First-principles data

Task: estimate the HSE06 on r²SCAN geometries result for an O atom (bonded to 3 In and 1 Zn; 3.86 Å from the defect) at interstitial H (charge -1; as a hydroxyl; nearest metals Ga at 2.4 Å, In at 2.4 Å, Zn at 2.5 Å, Zn at 2.7 Å and In at 3.1 Å) in a-InGaZnO (In:Ga:Zn = 2:2:1) (remark: such values missed their lab check; a learned potential made the glass; metals trap two of the electrons, and in HSE06 such forms are almost never as stable as charge +1; includes a lasting rearrangement of the glass).
Answer: quadrupole coupling C_Q of ¹⁷O 1.93 MHz

Task: estimate the r²SCAN result for an O atom (bonded to 3 In and 1 Ga; 3.88 Å from the defect) at an O vacancy (charge +2; the missing O was bonded to 3 In and 1 Zn; nearest metals In at 2.2 Å, In at 2.2 Å, In at 2.4 Å, Zn at 2.9 Å and In at 3.6 Å) in a-InGaZnO (In:Ga:Zn = 2:1:1) (remark: such values missed their lab check; a learned potential made the glass; includes a lasting rearrangement of the glass).
Answer: quadrupole coupling C_Q of ¹⁷O 1.73 MHz and field-gradient asymmetry η 0.53